First-principles data

r²SCAN+rVV10 run on MoAlB MAB phase (space group Cmcm), (010) surface finished: surface energy σ = 2.19 J/m2
PBE run on RbZrRh5As2(0 0 1) surface (space group P4/mmm, no. 123) finished: surface energy σ = 0.29 J/m2
r²SCAN+rVV10 run on ZrIn3(1 0 1) surface (space group I4/mmm, no. 139) finished: surface energy σ = 1.30 J/m2
r²SCAN run on AcInGe(10-12) surface (space group P3m1, no. 156) finished: surface energy σ = 0.91 J/m2